First-principles data

Crystal  System  Method  Remark  Result
gas-phase ligand-exchange reaction IrCl3 + SiH3N(CH3)2 → Ir(N(CH3)2)Cl2 + SiH3Cl  -  r2SCAN-D4//ωB97X-D3(BJ)  not checked against measurements; strong spin-orbit coupling is left out  activation enthalpy at 298 K (from separated reactants, triplet path) -76.5 kJ/mol
gas-phase abstraction Rh(MeCp)(chd) + NH2 → Rh(cyclo[CH2CHCHCHCHCH])(MeCp) + NH3  chd: 1,3-cyclohexadiene  PW6B95-D3(BJ)//ωB97X-D3(BJ)  the same calculation in ωB97M-V missed its lab check on activation energies  activation enthalpy at 298 K (from separated reactants, doublet path) 0.6 kJ/mol
the gas-phase protolysis SiHF(CH3)2 + HF → SiHF2CH3 + CH4  -  r2SCAN-D4//ωB97X-D3(BJ)  the same calculation in ωB97M-V missed its lab check on activation energies  activation enthalpy at 298 K (from separated reactants, singlet path) 102.8 kJ/mol
reaction of SiBr$_4$ with (CH$_3$)$_3$CNH$_2$ to form SiBr$_3$NHC(CH$_3$)$_3$ and HBr in the gas phase  -  ωB97M-V//ωB97X-D3(BJ)  this method missed its lab check on activation energies  activation enthalpy at 298 K (from separated reactants, singlet path) 33.4 kJ/mol
the gas-phase ligand exchange SnHCl3 + SiH4 → SnH2Cl2 + SiH3Cl  -  CCSD(T)//ωB97X-D3(BJ)  not checked against measurements; its basis overbinds saddles with such heavy atoms, so the barrier is probably too low  activation enthalpy at 298 K (from separated reactants, singlet path) 144.8 kJ/mol
ligand-exchange pathway from Si(CH$_3$)$_2$(OCH$_3$)$_2$ + Al(CH$_3$)$_3$ to Si(CH$_3$)$_3$(OCH$_3$) + Al(CH$_3$O)(CH$_3$)$_2$ in the gas phase  -  PBE0-D3(BJ)//ωB97X-D3(BJ)  not checked against measurements  activation enthalpy at 298 K (from separated reactants, singlet path) 32.6 kJ/mol
gas-phase protolysis Ni(CH2CHCH2)Cp + PH3 → Ni(CH2CHCH2)(PH2) + CpH  -  r2SCAN-D4//ωB97X-D3(BJ)  the same calculation in ωB97M-V missed its lab check on activation energies; the saddle lies below the separated products  activation enthalpy at 298 K (from separated reactants, singlet path) 68.4 kJ/mol
the gas-phase protolysis Rh(Me-amd)(CO)2 + N2H4 → Rh(NH2NH)(CO)2 + HMe-amd  HMe-amd: N,N'-dimethylacetamidine, Me-amd: N,N'-dimethylacetamidinate  PBE0-D3(BJ)//ωB97X-D3(BJ)  the same calculation in ωB97M-V missed its lab check on activation energies; the saddle lies below the separated products  activation enthalpy at 298 K (from separated reactants, singlet path) -30.8 kJ/mol